Computed values

crystal; symmetry; case; functional; remark; m_e* [m0]; expt.
Ba2OSe; P3m1, no. 156; -; PBE; -; 0.37; -
MoW3S8; Imm2; -0.8% biaxial strain in the (001) plane; PBE+D3(BJ); doubtful; 0.52; -
ordered Sc0.5Ga0.5N; P3m1, no. 156; +3% biaxial strain in the (11-20) plane, other dimensions held; PBE; -; 0.19; -
Li4AgF5; C2/m, no. 12; -0.75% biaxial strain in the (001) plane; PBEsol; -; 1.06; -
Ga3P2N; Cc, no. 9; +3% uniaxial strain along [100]; PBEsol; -; 0.11; -
cubic BaTiO3; Pm-3m; +2% biaxial strain in the (111) plane, other dimensions held; LDA; -; 0.59; BaTiO3 (P4mm): electron mass 6.5 m_e (n-type)
Rb3NbO8; I-42m, no. 121; -; revTPSS; -; 2.25; -
willemite-II Si3N4; I-43d; +2% biaxial strain in the (001) plane; r2SCAN+rVV10; -; 0.55; Si3N4 (amorphous): electron mass 0.5 m_e (film, approximate value)
Mg5ZnO6; Cmmm, no. 65; at 2.5 GPa; PBEsol; -; 0.33; -
YSc2InN4; P2/m, no. 10; +3.6% biaxial strain in the (001) plane, other dimensions held; r2SCAN; -; 0.35; -
ordered SnS1.25Se0.75; P3m1, no. 156; -0.5% biaxial strain in the (0001) plane; PBE+D3(BJ); doubtful: the gap is so narrow that the bands may be inverted; 0.33; -
Sn3GeSi2N8; Pm; -1% biaxial strain in the (100) plane; LDA; -; 0.26; -
M'-type lutetium tantalate; -; +1.5% uniaxial strain along [010]; r2SCAN; doubtful; 2.15; -
Cs2CdPbBr6; Fm-3m, no. 225; +2% biaxial strain in the (001) plane, other dimensions held; PBE; -; 0.27; -
lithium bromide; Fm-3m, no. 225; on the lattice of LiCl; r2SCAN; -; 0.33; -
ScY2Al3N6; P3m1, no. 156; -; PBEsol; doubtful; 1.22; -
ordered AlP0.6As0.4; R3m, no. 160; -; r2SCAN; -; 0.33; -
SnWO5; I4mm, no. 107; -; r2SCAN; -; 1.34; -
K5TeCl3; P-62m; -; LDA; -; 0.40; -
ordered Sn0.5Si0.5O2; P2, no. 3; -; PBEsol; -; 0.48; -
Ba3Ge2; P43212; on the lattice of Ba3Sn2; PBE+D3(BJ); doubtful: the gap is so narrow that the bands may be inverted; 0.48; -
NaLaHf2O6; Amm2, no. 38; -; PBE; -; 1.00; -
LaNbO4; P-4m2; -; r2SCAN+D3(BJ)-ATM; doubtful; 0.73; -
MnBiS2Cl; C2/m, no. 12; +1% biaxial strain in the (001) plane; PBEsol; doubtful: the gap is so narrow that the bands may be inverted; 0.65; -
Li2MgSi2O6; R-3, no. 148; -; revPBE; -; 0.46; -
tungsten disulfide; P63/mmc, no. 194; +1.5% uniaxial strain along [1-100], other dimensions held; GFN1-xTB (tight binding); -; 0.57; -
GaAl2P2As; Imm2, no. 44; -; r2SCAN; doubtful; 0.34; -
MgCdZn2O4; Amm2, no. 38; -1.2% biaxial strain in the (001) plane; PBEsol+D3; -; 0.18; -
LaLuScAlO6; R3; -; PBEsol; -; 0.67; -
copper(I) selenide; Pn-3m, no. 224; -; r2SCAN; -; 0.36; -
InB2N3; Fmm2, no. 42; -; rVV10; -; 0.76; -
La2ScAlO6; C2/m, no. 12; +3% biaxial strain in the (100) plane; PBEsol; -; 0.89; -